We ran DFT (r2SCAN) on orthorhombic CoPt5Rh4 (Pmmm, orthorhombic) and found that its smallest platinum–platinum separation d_min is 2.63 Å, its first-neighbor distance r(Co–Rh) is 2.69 Å and its smallest rhodium–rhodium separation d_min is 2.72 Å.
We ran DFT (r2SCAN) on monoclinic Ca3Pd4Zn2 (C2/m, monoclinic) and found that its first-neighbor distance r(Pd–Zn) is 2.54 Å and its first-neighbor distance r(Ca–Pd) is 2.90 Å.
When orthorhombic GaS3Sb (Pnma, orthorhombic) is calculated with r²SCAN+rVV10, the first-neighbor distance r(Ga–S) is 2.22 Å and the first-neighbor distance r(Sb–S) is 2.44 Å.
We ran DFT (r2SCAN) on Zr2Ta4In3C3 (C2/c) and found that its first-neighbor distance r(Ta–C) is 2.18 Å, its first-neighbor distance r(Zr–C) is 2.31 Å and its first-neighbor distance r(Ta–In) is 3.05 Å.
We ran DFT (r2SCAN) on orthorhombic ScZr (Pnma, orthorhombic) and found that its smallest scandium–scandium separation d_min is 3.18 Å and its first-neighbor distance r(Sc–Zr) is 3.18 Å.
When Rh2Pt4Sb (C2/m) is calculated with DFT (r2SCAN), the smallest platinum–platinum separation d_min is 2.72 Å and the first-neighbor distance r(Rh–Sb) is 2.74 Å.
We ran DFT (r2SCAN) on rhombohedral Co6V7 (R-3m, rhombohedral) and found that its smallest vanadium–vanadium separation d_min is 2.23 Å, its smallest cobalt–cobalt separation d_min is 2.29 Å and its first-neighbor distance r(V–Co) is 2.32 Å.
When triclinic Au4MnPd7 (P-1, triclinic) is calculated with DFT (r2SCAN), the first-neighbor distance r(Mn–Pd) is 2.76 Å, the smallest palladium–palladium separation d_min is 2.77 Å and the first-neighbor distance r(Pd–Au) is 2.79 Å.